compound	symmetry	method	result
AlTeF	P-1	PBEsol+D3	calculated Eg 1.87 eV
HfPtSSe3	Pm	MACE-MPA-0+D3(BJ) (machine-learned potential)	GH 22.13 GPa; aggregate Young's modulus Y (VRH) 57.19 GPa; Poisson's ratio (Voigt–Reuss–Hill average) 0.292
CrCuNi2	F222	PBEsol	average DOS within approximately ±0.4 eV of the Fermi level 0.976 states/eV per atom; maximum local spin moment 2.238 μB
C12H16NiO2Te8	P-1	HSE06+D3(BJ)	calculated Eg 0.00 eV